First-principles data

Compound & Case & Functional & Result \\
\hline
gas-phase reaction SiHCl$_3$ + CH$_3$C(O)OH → SiHCl$_2$OC(CH$_3$)(O) + HCl & - & ωB97X-D3(BJ) & Si-Cl distance (reacting bond in the first reactant) 2.03 Å; Si-Cl Mayer bond order (reacting bond in the first reactant) 1.22; Hirshfeld charge on the Si in the first reactant 0.35 e; H-O distance (reacting bond in the second reactant) 0.97 Å; H-O Mayer bond order (reacting bond in the second reactant) 0.95 \\
reactant complex of the gas-phase ligand exchange NiCl2 + SiH3N(CH3)2 → Ni(N(CH3)2)Cl + SiH3Cl & triplet state & ωB97X-D3(BJ) & Si-Cl distance (bond that the reaction forms) 3.23 Å; Si-Cl Mayer bond order (bond that the reaction forms) 0.08 \\
the gas-phase protolysis SiH2ClOCH3 + CH3OH → SiH2(OCH3)2 + HCl & - & ωB97X-D3(BJ) & Si-Cl distance (reacting bond in the first reactant) 2.06 Å; Si-Cl Mayer bond order (reacting bond in the first reactant) 1.13; Hirshfeld charge on the Si in the first reactant 0.41 e; H-O distance (reacting bond in the second reactant) 0.96 Å; H-O Mayer bond order (reacting bond in the second reactant) 0.98 \\